Calculated properties

Y5AgS4 in C2/m was studied in r2SCAN meta-GGA, where its mean Bader basin volume (Ag) equals 33.3 Å³, its mean Bader basin volume (Y) equals 15.6 Å³ and its mean Bader basin volume (S) equals 27.4 Å³.

YAgAu in I4mm was studied in r2SCAN meta-GGA, where its mean Bader basin volume (Y) equals 14.8 Å³, its mean Bader basin volume (Ag) equals 22.1 Å³ and its mean Bader basin volume (Au) equals 26.1 Å³.